First-principles data

Within r2SCAN, a dilute solid solution of manganese in rhombohedral Zr₃C₂ [R3̄m] is found to have an enthalpy of solution of Mn of 1.41 eV, a solution enthalpy ΔH_sol of Mn at the solid solubility limit of 1.61 eV and a change in supercell volume due to one Mn atom of -4.9 Å3. A dilute solid solution of manganese in orthorhombic Ru₅Si₃ [Pbam] was studied in r2SCAN, where its enthalpy of solution of Mn equals -0.50 eV, its solution enthalpy ΔH_sol of Mn at the solid solubility limit equals 0.53 eV and its change in supercell volume due to one Mn atom equals 0.1 Å3. A dilute solid solution of manganese in monoclinic Ti₅N₂ [C2/c] was studied in r2SCAN, where its enthalpy of solution of Mn equals 0.93 eV, its solution enthalpy ΔH_sol of Mn at the solid solubility limit equals 1.17 eV and its change in supercell volume due to one Mn atom equals -3.2 Å3. Within r2SCAN, a dilute Mn solute in Ni7PdSi8 [P-1] is found to have an enthalpy of solution of Mn of -0.49 eV, a solution enthalpy ΔH_sol of Mn at the solid solubility limit of 0.15 eV and a change in supercell volume due to one Mn atom of -4.7 Å3.